Calculated properties

[hybrid DFT (HSE06)] ZnPdF6 (11-20) [R-3, no. 148], film 12.5 angstroms in thickness: E_vac − E_CBM = 7.5 eV
[DFT (r2SCAN)] Rb2HOCl [P21/m], (010) surface, 8.8 Å film: E_vac − E_CBM = 1.1 eV
[sX-LDA] Si2GeSn [Ama2], (100) surface, 10.0 Å film, hydrogen-capped: E_vac − E_CBM = 3.8 eV
[DFT (r2SCAN)] MgZnTe2 [Pna21], (010) surface, 8.9 Å film: E_vac − E_CBM = 3.0 eV
[PBEsol+D3] La2GeI2 [P-3m1, no. 164], nanosheet, 1-layer-thick film: E_vac − E_CBM = 4.5 eV
[DFT (r2SCAN)] BaZnO2 [Pna21], (110) surface, 9.6 Å film: E_vac − E_CBM = 0.9 eV
[r2SCAN+SOC] ZrMgO3 (11-20) [R-3, no. 148], film 5.3 angstroms in thickness: E_vac − E_CBM = 2.3 eV
[MS-PBEl] BeHgS2 [R3m], (11-20) surface, 5.6 Å film: E_vac − E_CBM = 3.9 eV
[DFT (r2SCAN)] Sr2HfS4 [Pbam], (100) surface, 7.3 Å film: E_vac − E_CBM = 3.1 eV
[rVV10] 14H-PbI2 [P3m1, no. 156], nanosheet, 1-layer-thick film: E_vac − E_CBM = 4.0 eV
[r2SCAN+rVV10] wolframite-type TaGaO4 (010) [P2/c, no. 13], film 16.7 angstroms in thickness: E_vac − E_CBM = 4.1 eV
[DFT (PBEsol)] chalcopyrite AlLiTe2 (110), film 15.7 angstroms in thickness: E_vac − E_CBM = 3.6 eV
[HSEsol] rhombohedral BiBaO3 (11-20), film 9.3 angstroms in thickness: E_vac − E_CBM = 4.1 eV
[DFT (r2SCAN)] Na2SrO2 [P-3m1], (11-20) surface, 7.5 Å film: E_vac − E_CBM = 1.4 eV
[DFT (PBEsol)] BaCdAsF [P4/nmm], (100) surface, 10.9 Å film: E_vac − E_CBM = 2.8 eV
[r2SCAN+rVV10] ordered ZrS0.5Se1.5 [Pmn21, no. 31], nanosheet, 4 monolayers (remark: doubtful): E_vac − E_CBM = 5.2 eV
[HSE06+D3] Pt3HfSe8 [C2/m, no. 12], nanosheet, 2 monolayers: E_vac − E_CBM = 4.6 eV
[HISS] NaAlSe2 [I4/mcm], (100) surface, 7.5 Å film: E_vac − E_CBM = 3.2 eV
[hybrid DFT (HSE06)] AuAg3Se2 (10-10) [R32, no. 155], film 6.3 angstroms in thickness: E_vac − E_CBM = 4.2 eV
[LAK] Pb2SrTe3 (11-20) [P-3m1, no. 164], film 11.5 angstroms in thickness: E_vac − E_CBM = 3.4 eV
[HISS] PtK2 (311) [Fm-3m, no. 225], film 11.3 angstroms in thickness: E_vac − E_CBM = 2.0 eV
[DFT (r2SCAN)] BiCaO3 (010) [P21/c, no. 14], film 12.0 angstroms in thickness: E_vac − E_CBM = 3.4 eV
[vdW-DF-cx] AgOF, (010) film, about 10 Å thick (on the ordered crystal's own axes) (remark: doubtful: the cell's symmetry or starting geometry may have kept it from a lower structure): E_vac − E_CBM = 5.4 eV
[hybrid DFT (HSE06)] Ti2Te3 (100) [C2/m, no. 12], film 6.0 angstroms in thickness: E_vac − E_CBM = 4.3 eV
[mTASK] Zn3Mg3S5Se (010) [Cm, no. 8], film 11.8 angstroms in thickness: E_vac − E_CBM = 1.6 eV
[DFT (LDA)] InGeS3, tellurium at the sulfur position (Te(S)) in a sheet, Te doping level: 16.7% (remark: doubtful): E_vac − E_CBM = 4.9 eV
[DFT (LDA)] GaCdCuS3 (010) [Cm, no. 8], film 5.7 angstroms in thickness: E_vac − E_CBM = 4.2 eV
[hybrid DFT (HSE06)] SrTeO4 [P2/c], (010) surface, 12.1 Å film: E_vac − E_CBM = 2.7 eV
[HSE06+D3(BJ)] ordered PtS0.75Se0.75Te0.5 [Cm, no. 8], nanosheet, 1-layer-thick film (remark: doubtful): E_vac − E_CBM = 5.0 eV
[HISS] ZrBrCl, neutral vacancy on the zirconium sublattice (V(Zr)) in a sheet, supercell of 36 atoms (remark: doubtful): E_vac − E_CBM = 3.9 eV
[vdW-DF] Ga2InP2Sb (010) [Cm, no. 8], film 6.2 angstroms in thickness: E_vac − E_CBM = 4.5 eV
[vdW-DF-cx] PbO [P63mc], sheet, 1 layer: E_vac − E_CBM = 2.1 eV